Q: What does r2SCAN+rVV10 give for the (110) FeCoNi4 surface in Pmm2 (8.0 Å slab)?
A: The work function is 5.05 eV.